First-principles data

Q: What does r²SCAN+rVV10 give for the ligand transfer O* + MoF6 → O-MoF5* + F*, which hands F to a top Ti atom (originally bonded to 5 O) on unmodified anatase TiO2(101) (lateral cell area of 1.55 nm²)?
A: The transition-state Bader charge of the reacting Ti atom is 2.33 e, the transition-state Bader charge of the reacting O atom is -1.08 e, the transition-state Bader charge of the reacting Mo atom is 3.23 e and the transition-state Bader charge of the reacting F atom is -0.64 e.